First-principles data

[r²SCAN+rVV10] H-covered Si(001)-2×1, strained by +3.0% in its plane, neutral S atom on Si's site, 2.51 nm² cell: mean length of the S atom's bonds to the host (in the top atomic layer) = 2.45 Å, mean length of the S atom's bonds to the host (in the third atomic layer (under a dimer row)) = 2.39 Å, mean length of the S atom's bonds to the host (in the fourth atomic layer (under a dimer row)) = 2.42 Å, mean length of the S atom's bonds to the host (in the ninth atomic layer) = 2.49 Å, mean length of the S atom's bonds to the host (in the top atomic layer, without that site's H) = 2.35 Å